DFT results

tetragonal Bi2 Cr1 O8 V1 (#82)
functional: r²SCAN+U
magnetization M: 0.08 μB/atom

monoclinic Al1 Ga2 In1 O6 (#11)
functional: r2SCAN
magnetization M: 0.00 μB/atom

TlScHf2N2 (P63/mmc)
functional: LDA
magnetization M: 0.00 μB/atom

rhombohedral Bi1 La3 O6 (#148)
functional: r²SCAN+rVV10
magnetization M: 0.00 μB/atom

orthorhombic Au1 B1 Ta1 Ti1 (#63)
functional: PBEsol
magnetization M: 0.00 μB/atom

Cs3Co2NbN4 (P-1)
functional: r2SCAN
magnetization M: 0.00 μB/atom

PdPt3Pb4 (P63/mmc)
functional: r2SCAN
magnetization M: 0.00 μB/atom

rhombohedral As2 Ga2 Ge1 (#160)
functional: r2SCAN
magnetization M: 0.00 μB/atom

Co2ZrAl (Fm-3m)
functional: r2SCAN
magnetization M: 0.00 μB/atom
observed: saturation moment per atom 0.15 μB (L2_1)

triclinic B7 Ga24 N32 Nb1 (#1)
functional: HSE06
magnetization M: 0.00 μB/atom

monoclinic Fe6 Pd3 Rh1 (#12)
functional: r2SCAN
magnetization M: 2.01 μB/atom

Ba2Sc2O5 (P4/mbm)
functional: r2SCAN
magnetization M: 0.00 μB/atom

rhombohedral Ir2 Li1 Te4 (#166)
functional: r²SCAN+rVV10
magnetization M: 0.00 μB/atom

orthorhombic Cl1 O4 Rb1 (#62)
functional: r²SCAN+rVV10
magnetization M: 0.00 μB/atom

CaLa8Pd6 (R-3)
functional: r2SCAN
magnetization M: 0.00 μB/atom

triclinic Cd6 Mg11 S12 Se6 Sn1 (#1)
functional: HSEsol
magnetization M: 0.00 μB/atom